an unsupported (001) nanosheet comprising 6 cationic layers of m-HfO<sub>2</sub> (P21/c) (bare slab subjected to a biaxial strain of +3%) was studied in r²SCAN+rVV10 (remark: not checked against measurements), where its in-plane stress along the cell's 5.24 Å edge (of the equally strained bulk crystal, positive if tensile) equals 11.70 GPa, its in-plane stress perpendicular to the cell's 5.24 Å edge (of the equally strained bulk crystal, positive if tensile) equals 13.73 GPa, its in-plane shear stress magnitude along the cell's 5.24 Å edge (of the equally strained bulk crystal) equals 0.00 GPa, its surface stress along the cell's 5.24 Å edge (positive if tensile) equals -1.19 N/m, its surface stress perpendicular to the cell's 5.24 Å edge (positive if tensile) equals -1.33 N/m and its magnitude of the shear surface stress along the cell's 5.24 Å edge equals 4.69 N/m.